DFT results

scandium cobalt antimonide (ScCo4Sb2) (P4_2/mnm), (100) slab, d_slab = 7.3 Å; HSEsol; E_vac − EF: 4.47 eV
lanthanum yttrium germanide (LaYGe3) (Cmcm), (001) slab, d_slab = 4.0 Å; DFT-PBEsol; average DOS within approximately ±0.2 eV of the Fermi level: 0.693 states/eV per atom